HSE06 ΔSCF on r²SCAN+rVV10 geometries gives a surface Al atom (bonded to H and 3 O; 0.6 Å above the adsorbate-free surface's top heavy atom; one of 2 alike) beside reacted SiH2 (split into Si (on O) and 2 × H (on Al)) on bare, unpassivated (0001) surface of the α polymorph of Al2O3 (coverage = 0.73/nm2) (remark: its lab check passed, but had no case like this; other products may be lower) a core-level Al 2p3/2 binding-energy shift (relative to the substrate's own line) of -0.86 eV.
r²SCAN ΔSCF on r²SCAN+rVV10 geometries gives a surface Al atom (bonded to 6 Ru and 3 Al, and to S of the adsorbate; 0.2 Å below the adsorbate-free surface's top heavy atom) beside intact adsorbed thiophene on bare RuAl(110) (coverage 1.00 per nm²) (remark: its lab check passed, but had no case like this; at best metastable, as a reacted form is lower) a core-level Al 2p3/2 binding-energy shift (relative to the substrate's own line) of 0.66 eV, an initial-state part of the Al 2p3/2 shift (relative to the substrate's own line) of 0.76 eV and a final-state (screening) part of the Al 2p3/2 shift (relative to the substrate's own line) of -0.10 eV.
PBEsol ΔSCF on r²SCAN+rVV10 geometries gives a surface Al atom (bonded to 3 N, and to O of the adsorbate; 0.1 Å above the adsorbate-free surface's top heavy atom) beside reacted iPrOH (split into C3H7O (on Al) and H (on N)) on bare AlN(10-10) (coverage 1.08 per nm²) (remark: its lab check passed, but had no case like this; other products may be lower) a core-level Al 2p3/2 binding-energy shift (relative to the substrate's own line) of 0.32 eV.